{"compound": "Sr3PO4N", "space_group": "Fmm2, No. 42", "method": "r²SCAN", "net magnetic moment μ [μB per atom]": 0.00}
{"compound": "Ac2PdAs2", "space_group": "R3m", "method": "r²SCAN", "net magnetic moment μ [μB per atom]": 0.00}
{"compound": "SmCo2B2", "space_group": "I4/mmm", "method": "r²SCAN", "remark": "4f moments left out", "net magnetic moment μ [μB per atom]": 0.00}
{"compound": "Na4SiO4", "space_group": "P-1", "method": "r²SCAN", "net magnetic moment μ [μB per atom]": 0.00}
{"compound": "BaY2NiO5", "space_group": "P4/mbm, No. 127", "method": "r²SCAN", "net magnetic moment μ [μB per atom]": 0.00}
{"compound": "PdAgAu", "space_group": "Imm2, No. 44", "method": "r²SCAN", "net magnetic moment μ [μB per atom]": 0.00}
{"compound": "Ra2Pd2AgTl", "space_group": "Cm, No. 8", "method": "r²SCAN", "net magnetic moment μ [μB per atom]": 0.00}
{"compound": "BaYAuTe3", "space_group": "Cmcm, No. 63", "method": "r²SCAN", "net magnetic moment μ [μB per atom]": 0.00}
{"compound": "Ca3(CN2)S2", "space_group": "P63/mmc", "method": "r²SCAN", "net magnetic moment μ [μB per atom]": 0.00}